Q: What does GW (G0W0@r2SCAN) give for Mg2Cd2Zn4Te3Se5 (Pm, No. 6)?
A: The calculated band gap is 1.61 eV.

Task: estimate the DFT-PBEsol result for SrCa3Zr4N8 (strontium calcium zirconium nitride) (C2/m, No. 12).
Answer: calculated band gap 0.00 eV

Q: What does DFT-PBEsol give for intermetallic Ta5Rh (P4/mmm, No. 123)?
A: The calculated band gap is 0.00 eV.

Task: estimate the DFT-HSE06 result for a (10-10) slab of intermetallic CaPtSn (P-62m, No. 189) (19.1 Å thick layer).
Answer: calculated band gap 0.00 eV

Q: What does BLYP give for intermetallic Fe3Pt2Ni (C2/m, No. 12)?
A: The calculated band gap is 0.00 eV.

Task: estimate the HSEsol result for SrCF (C2/m, No. 12).
Answer: calculated band gap 4.93 eV

Q: What does rVV10 give for an isolated sheet of GeRhTe3 (R-3, No. 148) (3-layer) (remark: doubtful: the gap is so narrow that the bands may be crossed or inverted)?
A: The calculated band gap is 0.12 eV.

Task: estimate the DFT-HSE06 result for the (10-10) surface of Ru3PtGa4 (R-3m) (6.1 Å film).
Answer: calculated band gap 0.00 eV

Task: estimate the AM05 result for Ba4Zn2PNAs2 (Pm, No. 6).
Answer: calculated band gap 0.40 eV

Task: estimate the DFT-HSE06 result for the (100) surface of CrRh (Cmmm) (11.4 Å film).
Answer: calculated band gap 0.00 eV

Q: What does r2SCAN+SOC give for the (010) surface of Ta2Rh3 (Fdd2) (6.6 Å film)?
A: The calculated band gap is 0.00 eV.

Q: What does DFT-HSE06 give for a (001) slab of CuTeSe (P213, No. 198) (9.4 Å thick layer)?
A: The calculated band gap is 0.00 eV.
In experiments on bulk CuTeSe (phase not stated), the band gap is 0 eV (a metal, no gap).

Task: estimate the DFT-HSE06 result for a (100) slab of In2TeMoO8 (Cmmm, No. 65) (10.1 Å thick layer).
Answer: calculated band gap 0.00 eV

Task: estimate the DFT-r2SCAN result for intermetallic VCr4Al (P4/mmm, No. 123) (remark: doubtful).
Answer: calculated band gap 0.00 eV

Q: What does DFT-r2SCAN give for Ca4CdAg3 (Im-3m)?
A: The calculated band gap is 0.00 eV.

Q: What does DFT-PBEsol give for trigonal Na3InCl6?
A: The calculated band gap is 3.90 eV.

Q: What does evGW0@r2SCAN give for In4TeSe2S (P2/m, No. 10)?
A: The calculated band gap is 1.46 eV.

Q: What does DFT-HSE06 give for the (11-20) surface of PdAuIn (R-3m) (8.8 Å film)?
A: The calculated band gap is 0.00 eV.

Task: estimate the TM result for a (100)-oriented slab of intermetallic Sr2Pd2Bi3 (thickness ≈ 11 Å, indices referred to the ordered cell, P substituted for the outermost Bi).
Answer: calculated band gap 0.00 eV

Q: What does DFT-r2SCAN give for intermetallic NbW2Mo (Immm, No. 71)?
A: The calculated band gap is 0.00 eV.

Task: estimate the DFT-HSE06 result for a (101) slab of intermetallic MgZr4Rh5 (P4/mmm, No. 123) (12.7 Å thick layer).
Answer: calculated band gap 0.00 eV

Q: What does HSE12s+SOC give for a (110) slab of intermetallic TiTaW2 (F-43m, No. 216) (11.2 Å thick layer)?
A: The calculated band gap is 0.00 eV.

Q: What does DFT-HSE06 give for the (100) surface of SrO2 (Cmcm) (5.2 Å film)?
A: The calculated band gap is 3.90 eV.

Task: estimate the AM05 result for a (100) slab of intermetallic Rh2Pt (Pnma, No. 62) (5.4 Å thick layer).
Answer: calculated band gap 0.00 eV

Q: What does DFT-HSE06 give for a (010) slab of InSeO3F (P21/m, No. 11) (10.2 Å thick layer)?
A: The calculated band gap is 4.19 eV.

Task: estimate the DFT-HSE06 result for an isolated sheet of CoSeS (P3m1, No. 156) (3-layer).
Answer: calculated band gap 0.00 eV

Task: estimate the DFT-HSE06 result for a (110) slab of ZnHfN2 (zinc hafnium nitride) (I-42d, No. 122) (6.6 Å thick layer).
Answer: calculated band gap 2.07 eV

Task: estimate the rev-vdW-DF2 result for TiV2Mn (Immm).
Answer: calculated band gap 0.00 eV

Q: What does DFT-HSE06 give for intermetallic Ta3VCo2 (Fmm2, No. 42)?
A: The calculated band gap is 0.00 eV.

Task: estimate the mBEEF result for a (100) film of Ta4WC5 (about 14 Å thick ({211} on the underlying cubic axes), with V for the outermost Ta).
Answer: calculated band gap 0.00 eV

Q: What does DFT-HSE06 give for a (001) slab of intermetallic Fe8Sn (I4/mmm, No. 139) (3.6 Å thick layer)?
A: The calculated band gap is 0.00 eV.

Task: estimate the DFT-r2SCAN result for a (110) slab of HfTi4MoN6 (hafnium titanium molybdenum nitride) (C2/m, No. 12) (8.6 Å thick layer).
Answer: calculated band gap 0.00 eV